Calculated properties

Within r²SCAN+rVV10, Ra3BaI8 [Pm-3m] is found to have an ε(0) of 7.3.
Within r2SCAN, the lithium zinc fluoride Li₂ZnF₄ [C2/m] is found to have a clamped-ion dielectric permittivity ε(∞) of 1.99, a min. optical phonon freq. of 55 1/cm, a wavenumber of the highest vibrational mode at the Brillouin zone center with TO–LO splitting of 667 1/cm, a combined spectral width of the hyperbolic regions of 393 1/cm and a lowest polar phonon frequency of 149 1/cm.
silver aluminate (AgAlO₂) [I4̄2d] (gap: HSE06, wavelength: 532, thickness: 500) was studied in r²SCAN with independent particles and HSE06's gap, where absorption reaches 1 per μm (remark: by direct transitions alone, 0.45 eV above the indirect gap), where its E(α = 1 μm⁻¹) equals 2.77 eV.
CaSr₆H₁₂Br₂ [P6̄] was studied in r²SCAN, for one domain at 0 K, where its magnitude of the longitudinal piezoelectric coefficient d_33 along c equals 0.0 pC/N.
LiSrBiTe [I4/mmm] was studied in PBE, where its ΔH_f equals -1.03 eV atom⁻¹.
Within PBEsol, the La-Ni-Rh compound LaNi₃Rh₂ [Cmmm] is found to have a resistivity ρ at 300 K of 25.3 μΩ·cm.
Within PBEsol, Ti₂Si₂SbTe [P4mm] is found to have an e-ph-limited resistivity at 300 K, minimised over current direction of 17.83 μΩ·cm, a resistivity anisotropy ρ_max/ρ_min of 3.44, a resistivity due to phonon scattering at 77 K, calculated with Ziman's formula of 2.46 μΩ·cm, a phonon-limited TCR at 300 K of 0.40 % per K, a Drude scattering time τ at 300 K of 21.1 fs and a PBEsol plasma energy of 3.15 eV.
Within HSE06, SbI3Cl8 [P-1] is found to have a calculated E_gap of 2.17 eV.
Within PBEsol, the Pt-Zn compound PtZn₂ [P4/mmm] is found to have a resistivity ρ at 300 K of 5.0 μΩ·cm.
BeBa₃O₃Te [P6₃/mmc] was studied in r²SCAN with independent particles and HSE06's gap, where its independent-particle electronic dielectric constant equals 3.92, its Abbe value equals 17.8, its variation of the optical absorption onset with polarisation equals 0.02 eV and its abs. coeff. (589 nm) equals 0.00 per μm.
Within G0W0 with spin-orbit coupling, the cesium strontium arsenide CsSrAs [Pnma] is found to have a calculated E_gap of 2.64 eV.
the calcium scandium phosphide CaSc₂P₂ [I4/mmm] was studied in PBEsol, harmonic, where its lowest zone-centre optic phonon wavenumber calculated with PBEsol (negative when imaginary) equals 60 1/cm, its PBEsol maximum zone-center phonon frequency without the nonanalytic term equals 328 1/cm, its min ω_ph(q) over cell-doubling q (PBEsol, < 0 if imaginary) equals -33 1/cm, its largest imaginary phonon frequency from PBEsol (shown as negative, 0 if none) equals -33 1/cm and its PBEsol highest phonon frequency ω_max equals 335 1/cm.